r2SCAN meta-GGA gives KLiZnO2 [C2/m] a density of 3.75 g/cm³, an energy above competing phases of -29 meV/atom and a cohesive energy of 3.63 eV/atom.